Formula; Symmetry; Case; Functional; Remark; Result
CsHgTlCl₆; P312; +1% uniaxial strain parallel to [112̄0]; r²SCAN; -; electron effective mass 1.02 m_e
LiSb3O4F2; Amm2; -; HSE06; doubtful: two programs disagree under PBEsol; "calculated density 4.901 g/cm3; c-axis length 12.04 Å; mean radius of the first coordination shell around the fluorine site 3.518 Å"
VFeAs₂; Pmc2₁; -; MACE-MPA-0 (machine-learned potential); -; E_f -0.3 eV/atom
HfZrNb2Ga2; I4mm; -; r²SCAN; -; "calculated density 8.848 g/cm3; mean nearest-neighbour (NN) spacing 2.769 Å"
AlGaSe2; Cm; -; LDA; -; hole conductivity effective mass (directional harmonic mean) 0.371 m_e
Pb₃YTe₄; Cmmm; -; PBEsol; -; "calculated density 7.756 g/cm3; mean nearest-neighbour (NN) spacing 3.130 Å; cell parameter a 9.687 Å; unit-cell parameter b 12.67 Å; c-axis length 4.258 Å; average Pb-site bond length (6 nearest neighbors) 3.247 Å"
W₃S₂Se₂Te₂; P3m1; P3m1 configuration, 8% heteroatomic pairs; r²SCAN+D3(BJ); -; "cell parameter a 3.328 Å; c-axis length 20.33 Å; calculated density 8.760 g/cm3; mean nearest-neighbour (NN) spacing 2.524 Å"
Rb₂CuTlF₆; Fm3̄m; -; PBEsol; -; calculated energy gap 0.0 eV